Within MACE-MPA-0 (machine-learned potential), RbLuAsI [R3m] is found to have a volume of 34.5 Å³/atom. Within Stillinger-Weber (force field), HgZnSe2 [P3m1] (+2% uniaxial strain along [0001]) is found to have a volume of 25.5 Å³/atom. Ba3ZnP2S [No. 123] was studied in PBE+D3(BJ), where its volume equals 32.6 Å³/atom. Within HSE06@PBE, MgCd3Zn2S6 [No. 156] (+0.75% strain applied along the [1-100] axis) is found to have a computed smallest direct gap of 2.254 eV. Within DFT-PBEsol, w-BN [P63mc] (-1.5% biaxial strain in the (0001) plane) is found to have a static dielectric constant of 6.6. When unstrained BN (phase not stated) is measured, the static permittivity is 7.1 (298 K, from infrared measurement). ZrO2 [P42/nmc] (+2.4% biaxial strain in the (001) plane) was studied in HSE06@PBE, where its computed band gap equals 5.58 eV. Measurements on unstrained ZrO2 (tetragonal, P42/nmc) find a band gap of 5.8 eV. Within DFT-PBEsol, calcium ferrite [No. 63] (+1% strain applied along the [001] axis) is found to have a density of states within about 0.4 eV of the Fermi level of 0.673 states/eV per atom, a spin polarisation near the Fermi level of -31.43 %, a largest spin moment on one atom of 3.178 μB, an energy relative to the unstrained cell of 0.383 meV/atom and a uniaxial stress, positive in tension of 1.932 GPa. When unstrained CaFe2O4 (Pnma) is measured, the ordered moment is 4 μB (for Fe, 4.2 K). Within DFT-r2SCAN, Ag2InTaO5 [No. 99] (external pressure of 10 GPa) is found to have a change in volume of -8.111 %. BiSbSe2Te [No. 160] ((0001)-plane biaxial strain: -0.75%) was studied in PET-OMat-S+D3(BJ) (machine-learned potential), where its energy relative to the unstrained cell equals 0.521 meV/atom and its mean in-plane stress, positive in tension equals -0.400 GPa. Within DFT-PBE, titanium monoboride [No. 62] ((100)-plane biaxial strain: +1%) is found to have a computed band gap of 0.00 eV. In the lab, unstrained TiB (Pnma) shows a band gap of 0 eV (a metal, no gap). Within rigid-ion Morse (force field), θ-Al2O3 [C2/m] (-0.5% uniaxial strain along [010]) is found to have a lowest optical phonon at the zone centre (negative if imaginary) of 180.5 cm⁻¹. Within DFT-PBE, W2SO9 [No. 65] (external pressure of 1.5 GPa) is found to have a density of states within about 0.4 eV of the Fermi level of 0.145 states/eV per atom. Within DFT-PBE, Sr2TiNbO6 [No. 123] (+1% strain applied along the [100] axis) is found to have a lattice constant c of 7.989 Å, a density of 5.292 g/cm³, a mean distance to the nearest neighbour of 2.149 Å, a shortest distance from Sr to its first shell of neighbours of 2.740 Å, a longest distance from Sr to its first shell of neighbours of 2.931 Å and a mean transverse strain of -0.214 %. Within GW (G0W0@LDA), barium titanate [No. 38] is found to have a computed band gap of 3.94 eV. When BaTiO3 (tetragonal, P4mm) is measured, the band gap is 3.3 eV. Within DFT-PBE, fcc cobalt is found to have an elastic Debye temperature of 504.4 K. Experimentally, it has a Debye temperature of 410 K (cubic). TiNbRu2 [No. 123] was studied in AM05, where its density of states within about 0.2 eV of the Fermi level equals 0.738 states/eV per atom and its mean Fermi velocity equals 3.585 10⁵ m/s.